First-principles data

compound  symmetry  case  functional  remark  result  observed
NaAgN2O4  Fdd2, no. 43  (010)-oriented surface, 8.3 Å thick film  GGA-PBEsol  -  VBM depth below vacuum 6.2 eV  -
Ta3In2Se6  R32  (10-11) surface, 15.1 Å film  HSE  -  density of states N(E) averaged over approximately E_F ± 0.2 eV 0.237 states/eV per atom  -
MgNiAu6  P4/mmm  Cu substituting for Ni, 1 in 4  GGA-PBEsol  -  density of states N(E) averaged over approximately E_F ± 0.4 eV 0.445 states/eV per atom  -
Si5C3  P3m1, no. 156  -  TASK  -  density of states N(E) averaged over approximately E_F ± 0.4 eV 0.168 states/eV per atom  -
MgIn2SiO6  I4/m  -  WC  -  average electron effective mass 0.21 mₑ  -
V2Ni13  P-1  (100) surface, 8.5 Å film  optPBE-vdW  -  density of states N(E) averaged over approximately E_F ± 0.2 eV 1.372 states/eV per atom  -
Rb2WF4Cl2  C2/m  (010) surface, 9.2 Å film  r²SCAN+SOC  -  electron affinity χ 2.8 eV  -
CoAg  P-3m1, no. 164  (10-10)-oriented surface, 4.7 Å thick film  HSE  -  calculated electronic band gap 0.0 eV  -
Ta3Si  I-4, no. 82  -  OFR2  doubtful: it includes the strain energy of another functional's geometry  formation energy -0.4 eV atom⁻¹  Ta3Si (P42/n): formation enthalpy -154 kJ/mol (298 K)
NbRhSi  Pnma, no. 62  neutral antisite silicon on the rhodium sublattice, supercell size: 24 atoms  HSE  -  density of states N(E) averaged over approximately E_F ± 0.4 eV 0.325 states/eV per atom  -
B20 ruthenium monosilicide  -  scandium-for-ruthenium substitution, 1 of 16 replaced  r²SCAN  -  unit cell dimension a 4.727 Å; mean distance between the dopant and its 13 nearest neighbours 2.747 Å; volumetric strain based on volume per atom 1.385 %  -
In6P2As3Sb  C2, no. 5  germanium-for-phosphorus substitution (site 1 of 2), 1 of 6 replaced  r²SCAN  -  unit cell dimension a 6.110 Å; unit-cell edge length b 18.45 Å; unit-cell parameter c 6.115 Å; mean distance between the dopant and its 4 nearest neighbours 2.616 Å; volumetric strain based on volume per atom 0.619 %  -